With transition-state theory on optB88-vdW//r2SCAN+rVV10 (no better than guessing on published processes), we obtain for the initial uptake of bis(tert-butylimido)bis(dimethylamido)molybdenum after the inhibitor butanal (100 Pa; a full layer wherever it stays) on bare TiN(100) versus amorphous SiO$_2$ with 4.1 OH per nm² (precursor partial pressure 10 Pa) (remark: r2SCAN+rVV10 missed its lab check on sticking probabilities; first steps on ideal surfaces, not a film's selectivity; one patch of a glass that a learned potential made; the slab has a lower form; this approach missed its lab check on selectivity; uptake on SiO2 may be too high; uptake on TiN(100) is rough) a log10 of the uptake rate on TiN(100) over that on SiO2 (150 °C) of -54.9, a log10 of the uptake rate on TiN(100) over that on SiO2 (250 °C) of -46.5 and a log10 of the uptake rate on TiN(100) over that on SiO2 (350 °C) of -40.8.